DFT results

bimolecular gas-phase addition step BCl₃ + VOCl₃ → V(BCl₂O)Cl₄; ωB97X-D3(BJ); Hirshfeld charge on the V in the first reactant: 0.45 e; B-Cl distance (reacting bond in the second reactant): 1.74 Å; B-Cl Mayer bond order (reacting bond in the second reactant): 1.33; Hirshfeld charge on the B in the second reactant: 0.16 e